Compound  Symmetry  System  Theory  Remark  Formation energy [eV atom⁻¹]
CuPdTi2  Pm  -  rMS-RPBEl  doubtful: it includes the strain energy of another functional's geometry  -0.34
Pb6CdSTe6  R3m  -  PET-OMAD-S (machine-learned potential)  -  -0.37
Zr2InSe4  P2/m  -  DFT (PBEsol)  -  -1.15
NbTa2W8  C2/m  -  HSE06 hybrid DFT  -  -0.08
LiGaSe2  P4/nmm  Pccm ordering, 0% unlike pairs  r2SCAN+D3(BJ)  -  -0.60
La2SbSe  Imma  -  MACE-MPA-0 (machine-learned potential)  -  -1.64
Ta2Ge3  C2/m  -  N12  doubtful: it includes the strain energy of another functional's geometry  -0.28
MgTi2Pt4Zn  R-3m  -  MS-PBEl  doubtful: it includes the strain energy of another functional's geometry  -0.86
Pt3Ni2  P-1  ferromagnetic configuration  vdW-DF2  doubtful: it includes the strain energy of another functional's geometry  0.07
PSe2  R-3m  -  r2SCAN+D3(BJ)  -  0.02
Ti3GeN2  P63/mmc  -  r2SCAN meta-GGA  -  -1.53
KGaBr6  P1  -  DFT (PBEsol)  -  -1.04
Al4BN4P  R3m  -  vdW-DF  doubtful: it includes the strain energy of another functional's geometry  -0.93
HfWSi  P-62m  -  r2SCAN meta-GGA  -  -0.54
Mg2Zn3STe4  R3m  -  MS2  doubtful: it includes the strain energy of another functional's geometry  -0.61
TiMo15  Pm-3m  -  PET-OMAD-S (machine-learned potential)  -  -0.05
BaIn2SnO6  R-3  -  SevenNet-0 (machine-learned potential)  -  -1.91
LaFe2AlO6  P4/mmm  -  optPBE-vdW  -  -1.89
Zr2PtPd3Si4  P-4m2  -  vdW-DF2  -  -0.45
Al2NP  Pmma  -  r2SCAN+D3(BJ)  -  -0.76
MnRu3Co2  Amm2  -  DFT (PBEsol)  -  0.04
Er2SbSe  R-3m  -  DFT (PBEsol)  -  -1.58
AuInSn  C2/m  -  PET-OMat-S (machine-learned potential)  -  -0.15
Rb2KRuF6  Fm-3m  -  r2SCAN meta-GGA  -  -2.61